Simulation summary

At the vdW-DF level, CoCu (P-6m2) (-1.6% biaxial strain in the (10-10) plane) shows a net magnetic moment μ of 0.78 Bohr magnetons per atom.